gas-phase reaction In(CF3)Cl2 → In(CF3)Cl + Cl / PBE0-D3(BJ) / In-Cl distance to the leaving ligand in the reactant: 2.304 Å / total Wiberg-Mayer bond order to the leaving ligand: 0.93 / relaxed force constant of the bond that breaks: 223 N/m / Bader charge on the leaving ligand in the reactant: -0.56 e / electronic dissociation energy to unrelaxed fragments: 371 kJ/mol
BPSG (Si28B6P4O75 model, Si:B:P = 14:3:2), one H2O molecule, migration bottleneck in a single cell, within a ring of 6 Si, 3 B, 1 P and 10 O, nearest atom of the unperturbed glass 1.98 Å from the center, H–O the shortest contact at 1.77 Å / r2SCAN on r2SCAN+rVV10 geometries (remark: not checked against measurements; the glass is a bond-switching model) / barrier to permeation (highest point of the easiest path through the glass, relative to the free gas): 0.27 eV / barrier to diffusion (highest point of the easiest path through the glass, relative to the lowest site): 0.79 eV
clean α-Al2O3(0001) surface, ordered monolayer of the phosphonic acid C12H27O3P (R-PO(OH)2 → RPO3H* + H*, R = dodecyl, H* on a surface anion), surface density 5.11 molecules per nm², 1 in each cell / rev-vdW-DF2 (remark: protons moved, so the layer isn't quite the equation's product; includes a rearrangement of the surface) / number of gauche bonds in the tails: 0 per cell / mean number of bonds to the surface: 3 per molecule / mean bond length from the molecule's O to the surface's Al: 1.84 Å
TiSi2(001) (Strukturbericht C54, clean surface), F atom (bonded to Mo) of intact adsorbed MoF6, surface coverage 0.64 nm⁻² / PBEsol ΔSCF on r2SCAN+rVV10 geometries (remark: its lab check passed, but had no case like this; the thin slab distorts; the surface is metastable, as it has a lower form; partly dissociated, with a bond stretched by over 18%; at best metastable, as a reacted form is lower; a bond of the surface opens) / core-level F 1s binding energy (from the Fermi level, calibrated to one measured line): 683.68 eV
aqueous cleavage of the Si-Ge bond of Si(OSiH3)3-GeH3 (a cluster model of SiGe under its native oxide) by water, pure water, 3 explicit water molecules added, via the associative pathway / PBE0-D3(BJ)/SMD//B3LYP-D4 (remark: this method missed its lab check) / Gibbs energy of the reactant complex relative to the separated reactants (25 °C): 25.5 kJ/mol / Gibbs energy of the first transition state relative to the separated reactants (Si-O forms, 25 °C): 56.2 kJ/mol / Gibbs energy of the first intermediate relative to the separated reactants (adduct, 25 °C): 54.2 kJ/mol / Gibbs energy of the second transition state relative to the separated reactants (Si-Ge breaks and H transfer, 25 °C): 94.9 kJ/mol / Gibbs energy of the second intermediate relative to the separated reactants (with the bond broken and a new group on the center, 25 °C): 52.5 kJ/mol / Gibbs energy of the product complex relative to the separated reactants (25 °C): -72.2 kJ/mol
MgF2(110) slab, reaction MgH2* → Mg vacancy + MgH2(g) at a top Mg atom (originally bonded to 5 F), 1.58 nm² slab cell / rev-vdW-DF2//r2SCAN+rVV10 (remark: not checked against measurements) / desorption energy of the etch product: 3.89 eV
InGaZnO4 (indium gallium zinc oxide) [P2/m, No. 10], F–N defect pair (F_O–N_O), Ga and Zn ordered in rows, charge +1, spin 1/2, on the O site with 2 Ga and 2 Zn at a mean 2.03 Å and the O site with 3 In and 1 Zn at a mean 2.12 Å, about Cs symmetry, nucleus: O with 1 Ga at 1.96 Å and 3 In at 2.19 to 2.24 Å, 2.81 Å from the atom with the most spin, mean of 2 alike / r2SCAN on HSE06 geometries (remark: in a test radical the isotropic part was over 25% off the all-electron value) / isotropic ¹⁷O hyperfine coupling a: -8.11 MHz / axial ¹⁷O hyperfine coupling b (A∥ = a + 2b): -5.17 MHz
a-HfO2/a-InGaZn4O7 stack, added N atom (bonded to 3 Zn at 1.95 to 2.07 Å and 1 Hf at 2.04 Å; 1.2 Å into the amorphous InGaZn4O7 from the interface) at an O vacancy with 2 N in place of 2 O beside it (charge 0; 1.1 Å into the amorphous InGaZn4O7 from the interface) in a stack / DFT-HSE06 (remark: one small model of the interface; includes a wider rearrangement of the stack) / intrinsic-atomic-orbital (IAO) charge of N (ground state): -1.49 e